Formula, Space group, System, Method, Remark, Result, observed
monoclinic calcium monoaluminate(101̄) slab, "P2₁/c, no. 14", -, r²SCAN, -, E_surf 1.49 J/m², -
monoclinic Cu1 P1 S2(100) slab, "C2/c, no. 15", -, r2SCAN+rVV10, -, ionisation energy 5.53 eV, -
KLaSiO4, P21/c, (011) surface, r²SCAN, -, non-dissociative H₂ adsorption energy with the r2SCAN functional -0.10 eV, -
Li2MoO4, I-42d, -, r2SCAN+U, -, B0 52 GPa, -
MgSn2(BO3)2(CO3)2, R-3, -, r2SCAN+rVV10, -, average volume per atom 10.3 Å³ per atom, -
monoclinic O11 P4 Ru1, "P2₁/c, no. 14", -, r2SCAN+rVV10, -, average volume per atom 12.5 Å³ per atom, -
orthorhombic Ca1 Ga1 La1 O4, "Pnma, no. 62", -, r²SCAN, -, net magnetization 0.00 μB/atom, -
orthorhombic Cs2 In2 P4 Si1, "Ibam, no. 72", -, r2SCAN+rVV10, -, net magnetization 0.00 μB/atom, -
CaCu4Sn, F-43m, -, PBEsol, -, average volume per atom 15.2 Å³ per atom, -
monoclinic Nd1 S6 Tm3(103̄) slab, "P2₁/m, no. 11", -, r²SCAN, -, E_surf 0.80 J/m², -
orthorhombic Fe4 O5, "Cmcm, no. 63", -, r2SCAN+U, -, modulus of rigidity 69 GPa; Young's modulus 186 GPa, -
rhombohedral O6 Ra4 Ti1, "R3̄c, no. 167", -, r²SCAN, -, net magnetization 0.00 μB/atom, -
Hf2Cr2C3, C2/m, -, r²SCAN, -, maximum local magnetic moment 1.23 Bohr magnetons; magnetisation μ0M 0.00 T; abs(P(EF)) 0.00 %; energy advantage of parallel spin alignment over the best alternative arrangement -30 meV per magnetic atom, -
Na8Ba3SrMg4(PO4)8, P-3, -, PBEsol, -, B0 84 GPa, -
tetragonal S1 Se1 Ta5, "I4mm, no. 107", -, r2SCAN+D4, -, formation energy -0.53 eV atom⁻¹, -
rhombohedral Cu1 Nb1 S2, "R3m, no. 160", -, optB86b-vdW, -, mass per unit volume 5.61 g/cc; signed distance to the hull of all other phases (positive above) 37 meV/atom; density of states at the Fermi energy 0.04 per eV per atom, -
orthorhombic Ba1 Bi1 Cl1 O2, "Cmcm, no. 63", -, r²SCAN, -, mass per unit volume 6.22 g/cc; signed distance to the hull of all other phases (positive above) -58 meV/atom; E_coh per atom 4.50 eV atom⁻¹, -
monoclinic lanthanum ditelluride, "C2/m, no. 12", -, r²SCAN, -, calculated E_gap 0.48 eV, -
cubic K3 La1 O6(110) slab, "P2₁3, no. 198", -, r²SCAN, may be polar, E_surf 0.52 J/m², -
trigonal C1 Mn2(112̄2) slab, "P3̄1m, no. 162", -, r²SCAN, -, WF 4.07 eV, -
iridarsenite (iridium diarsenide), "P2₁/c, no. 14", -, r²SCAN, -, calculated E_gap 0.89 eV, "optical gap = 1.0 eV (300 K, direct, approximate)"
monoclinic B4 C1 P4 Si1, "Cm, no. 8", -, TASK, -, calculated difference between the minimum direct gap and the fundamental gap with the TASK functional 0.33 eV, -
triclinic Hf15 O32 Ru1, "P1, no. 1", -, r²SCAN, the magnetic order is undecided, maximum local magnetic moment 1.13 Bohr magnetons; magnetisation μ0M 0.04 T; energy advantage of parallel spin alignment over the best alternative arrangement 0.0 meV per magnetic atom, -
monoclinic Cs1 Cu1 Nd2 Se4, "P2/m, no. 10", -, HSE06, -, lowest energy change on exchanging the positions of two dissimilar atoms 1.70 eV, -
trigonal B18 Li1 N18, "P3m1, no. 156", NSP calculation, r2SCAN+D4, -, average volume per atom 8.8 Å³ per atom, -
cubic Co3 Sn2 Zr2, "Pn3̄m, no. 224", -, r²SCAN, -, formation energy -0.35 eV atom⁻¹, -
Rb2Zn2ThSeS4, C2/c, -, r²SCAN, -, mass per unit volume 4.39 g/cc; signed distance to the hull of all other phases (positive above) 50 meV/atom; E_coh per atom 3.96 eV atom⁻¹, -
orthorhombic Ge4 Sc2 Ta3, "Pnma, no. 62", -, PBEsol, -, room-temperature resistivity 74.2 micro-ohm cm, -
triclinic Al2 Ba1 Hf1 O6, "P1̄, no. 2", -, HSE06, -, calculated E_gap 6.52 eV, -
orthorhombic Lu1 Ni1, "Cmcm, no. 63", -, r²SCAN, -, formation energy -0.45 eV atom⁻¹, "Lu1 Ni1 (phase not stated): formation enthalpy = -0.49 eV/atom (298 K, high temperature calorimetry)"
tetragonal Ca1 La2 Sb2 Te3, "P4/nmm, no. 129", -, r2SCAN+rVV10, -, average volume per atom 31.3 Å³ per atom, -
K6Si2H5S4F, C2, -, HSE06, -, average volume per atom 23.0 Å³ per atom, -